First-principles data

| crystal | system | functional | remark | infrared intensity gained (per cell, as that of one line of the same height) [km/mol] |
|---|---|---|---|---|
| amorphous HfO2 with 6.7 OH per nm² | gain peak (mostly the umbrella of CH3 bonded to Si) in the infrared difference spectrum (after less before, reacting groups only, field normal to the surface, 20 cm-1 line width) of the step O-H* + SiMe3(NMe2) → O-SiMe3* + HNMe2, 1.2 nm² cell | r²SCAN+rVV10 | not checked against measurements; one small patch, and a learned potential made the glass; the product may have lower forms | 29 |
| OH/NH-terminated β-Si₃N₄(0001) (6.0 OH nm⁻², 6.0 NH nm⁻²) | gain peak (mostly the umbrella of CH3 bonded to Si) in the infrared difference spectrum (after less before, reacting groups only, field normal to the surface, 20 cm-1 line width) of the step O-H* + SiMe3(NMe2) → O-SiMe3* + HNMe2, 1.5 nm² cell | r²SCAN+rVV10 | not checked against measurements; the product may have lower forms | 14 |